Task: estimate the rev-vdW-DF2 result for substitutional Al at the Ni site 4.0 Å below the Ni/Si-terminated NiSi(111) surface (lattice parameters b < a < c).
Answer: Al height above the topmost atoms of the clean surface -3.87 Å, off-center displacement of Al 0.14 Å, nearest-neighbor Al–Si distance 2.44 Å, nearest-neighbor Al–Ni distance 2.58 Å, partial charge on Al from Bader analysis 1.86 e and maximum host-atom displacement 0.24 Å

Task: estimate the rev-vdW-DF2 result for Al in place of one Si atom 4.5 Å below the Si-terminated hexagonal MoSi2(10-11) surface.
Answer: Al height above the topmost atoms of the clean surface -4.53 Å, off-center displacement of Al 0.01 Å, nearest-neighbor Al–Si distance 2.56 Å, nearest-neighbor Al–Mo distance 2.61 Å, partial charge on Al from Bader analysis 1.67 e and maximum host-atom displacement 0.06 Å

Task: estimate the rev-vdW-DF2 result for a substitutional Al atom in the topmost atomic layer of the stepped Rh(211) surface.
Answer: Al height above the topmost atoms of the clean surface -0.03 Å, off-center displacement of Al 0.04 Å, nearest-neighbor Al–Rh distance 2.58 Å, partial charge on Al from Bader analysis 1.43 e and maximum host-atom displacement 0.03 Å

Q: What does rev-vdW-DF2 give for substitutional Al at the Co site 3.8 Å below the Co/Si-terminated CoSi2(110) surface?
A: The Al height above the topmost atoms of the clean surface is -3.59 Å, the off-center displacement of Al is 0.21 Å, the nearest-neighbor Al–Si distance is 2.52 Å, the partial charge on Al from Bader analysis is 1.59 e and the maximum host-atom displacement is 0.42 Å.

Q: What does rev-vdW-DF2 give for Al_Ru in Ru(10-11) (site depth 4.4 Å)?
A: The Al height above the topmost atoms of the clean surface is -4.36 Å, the off-center displacement of Al is 0.01 Å, the nearest-neighbor Al–Ru distance is 2.66 Å, the partial charge on Al from Bader analysis is 1.85 e and the maximum host-atom displacement is 0.05 Å.

Q: What does rev-vdW-DF2 give for Al in place of one Sc atom 0.2 Å below the Al/Sc-terminated Al3Sc(111) surface?
A: The Al height above the topmost atoms of the clean surface is 0.07 Å, the off-center displacement of Al is 0.31 Å, the Al–Al separation to the closest aluminum atom is 2.87 Å, the partial charge on Al from Bader analysis is 0.10 e and the maximum host-atom displacement is 0.09 Å.

Q: What does rev-vdW-DF2 give for aluminum incorporated at one Si lattice site 3.0 Å beneath the NiSi2(111) surface (Si-terminated)?
A: The Al height above the topmost atoms of the clean surface is -3.02 Å, the off-center displacement of Al is 0.02 Å, the nearest-neighbor Al–Ni distance is 2.38 Å, the nearest-neighbor Al–Si distance is 2.71 Å, the partial charge on Al from Bader analysis is 1.95 e and the maximum host-atom displacement is 0.09 Å.